Simulation summary

[r²SCAN] Ti2NbZn6 in P6/mmm: field gradient Vzz (Ti) = -7.63 ×10²¹ V/m², field gradient's asymmetry (Ti) = 0.04, quadrupole coupling size (Ti) = 45.6 MHz, highest NQR line (Ti) = 9.76 MHz, field gradient Vzz (Nb) = -18.8 ×10²¹ V/m², field gradient's asymmetry (Nb) = 0.00
[r2SCAN+U] MnNbO3F in P21/m: energy above hull = 35 meV/atom, density = 4.61 g/cm³